Simulation summary

Crystal; Symmetry; Case; Theory; Remark; Result
dimerized Si(100) (2×1) fully covered by OH/H pairs, one per dimer, with the OH groups in line along one side of the row; -; "F atom (bonded to Si of the surface; one of 3 alike) of reacted ClF3 (split into Cl (on Si) and 3 × F (on Si)), θ = 0.85 nm⁻²"; r2SCAN ΔSCF on r2SCAN+rVV10 geometries; "not checked against measurements; the surface is metastable, as it has a lower form; other products may be lower"; "F 1s BE shift from the 3-atom average of F bonded to Cl in gas-phase ClF3 -3.51 eV; initial-state contribution to the F 1s core-level shift relative to F bonded to Cl in gaseous ClF3, a mean over 3 such atoms -1.81 eV; final-state component of the F 1s core-level shift (CLS) vs. F bonded to Cl in gas-phase ClF3, mean of 3 such atoms -1.70 eV"
Au; Fm-3m, #225; lithium impurity atoms dissolved; PBEsol on r2SCAN geometries; the same calculation in r2SCAN missed its lab check on differences between solutes; equilibrium vacancy-mechanism diffusion activation energy Q, measured from its lowest-energy site 1.39 eV
amorphous In2O3; -; In atom (bonded to 5 O at 2.12 to 2.18 Å) (the higher in coupling of 2 such), quenched, defect-free, sample ID 7; LAK on r2SCAN geometries; "such values missed their lab check, which had only other elements; a learned potential made the glass"; ¹¹⁵In quadrupolar coupling constant C_Q 378 MHz
hexagonal La2O3; -; point defect Mn(La), charge +1, spin 3/2, about Cs symmetry, nucleus: La with 7 O at 2.32 to 2.71 Å, 3.36 Å from the atom with the most spin, mean of 3 alike; HSE06 hybrid DFT; this charge is never the stable one; "spin density integrated over the atom's Voronoi cell 0.004 electrons; integrated s spin density inside the atomic PAW sphere 0.001 electrons; p-orbital spin population in the atom's PAW sphere 0.001 electrons; d-orbital spin population in the atom's PAW sphere 0.001 electrons"
homogeneous gas-phase addition reaction Mo((CH3)3CN)2(N(CH3)2)2 + SiH4 → Mo((CH3)3CNH)((CH3)3CN)(N(CH3)2)2(SiH3); -; -; PW6B95-D3(BJ)//ωB97X-D3(BJ); not checked against measurements; enthalpy of activation at 298 K (singlet pathway, from separated reactants) 161.1 kJ mol⁻¹
cyclo[C(CH3)(O)CHCHCHCH]* on Rh(100); -; -; RPBE//rev-vdW-DF2; the same calculation in rev-vdW-DF2 missed its lab check; ΔEf (vs. CH4(g), H2O(g), H2(g)) 7.18 eV
amorphous InGaZnO4 surface model (OH coverage = 6.9 nm⁻²); -; band of the rock of CH3 bonded to Ga (2 modes per cell) at the reacting site after the step O-GaMe2* + H2O → O-GaMe(OH)* + CH4 (earlier: GaMe3 binds at O-H and loses Me as CH4), in-plane cell area of 1.2 nm²; r2SCAN+rVV10; "such values missed their lab check in r2SCAN+rVV10; one small patch, and a learned potential made the glass; the product may have lower forms"; "ω_harm (intensity-weighted mean) 760 cm⁻¹; vibrational wavenumber in the harmonic approximation with hydrogen exchanged for deuterium 583 cm⁻¹"
the aqueous cleavage of the Si-H bond of Si(SiH3)(OH)2-H (a cluster model of silicon) by water (helped by NH3); -; 3 further explicit waters, etchant at 1 mol/L, associative path; B3LYP-D4/C-PCM; this method missed its lab check; free energy rise between the two structures that determine the ωB97M-V barrier (25 °C) 72.8 kJ mol⁻¹
reaction Pt(CH3)3(Cp)* → Pt(CH2)(CH3)2(Cp)* + H* on Si-terminated PtSi(011) (axes b < a < c) precovered with 17.7 Pt per nm²; -; in-plane cell area 1.58 nm²; rev-vdW-DF2; "this method missed its lab check on clean surfaces' barriers; the barrier may be far too high, as the path may not begin at the reactant's lowest pose; it binds differently on the clean surface"; transition-state energy relative to that on the clean surface, both referenced to the gas phase -1.54 eV
clean Cu2O(111) surface; -; Mo atom (bonded to 6 C, and to 2 Cu of the surface) of intact adsorbed Mo(CO)6, θ = 0.81 nm⁻²; HSE06 ΔSCF on r2SCAN+rVV10 geometries; "its lab check passed, but had no case like this; another termination may be more stable; the surface is metastable, as it has a lower form; partly dissociated, with a bond stretched by over 18%; includes a rearrangement of the slab; its calibration, in a metal, may not carry over; a bond of the surface opens; less sure, as electrons probably drifted into a level that the hole pulls down; less sure for a transition metal in a compound"; BE(Mo 3d5/2) relative to E_vac of the surface prior to adsorption (single-line experimental calibration) 234.12 eV
silicon-doped GaAlAs2 (P-4m2) containing 3.4×10²⁰ cm⁻³ of substitutional Si_As (1.56% of that sublattice); -; ordered alloy, periodic dopants in charge state q = 0, undoped lattice parameters from r2SCAN, w/o SOC; LAK on r2SCAN geometries; not checked against measurements; "Fermi level position below the VBM in a rigid-band model of the undoped host with the same number of holes 0.120 eV; density of states at EF with the host bands unperturbed and EF shifted to give the same hole concentration 4.6e+21 per eV per cm³"
WS2; -; S recoil, 2H stacking, 3 W nearest neighbours, 0 K, 150-atom cell with r2SCAN+rVV10 lattice parameters, initial velocity roughly 3° from [0001], at 47° to a bond, line of flight passing 0.2 Å from the S atom 3.1 Å ahead, individual trajectory for a 35.7 eV recoil; r2SCAN molecular dynamics; may be off, as a trajectory didn't conserve energy well; "PKA displacement magnitude Δr(t = 442.26 fs) 0.80 Å; PKA displacement magnitude Δr(t = 664.46 fs) 0.36 Å; PKA displacement magnitude Δr(t = 996.8 fs) 0.58 Å; PKA displacement magnitude Δr(t = 1490.34 fs) 0.40 Å"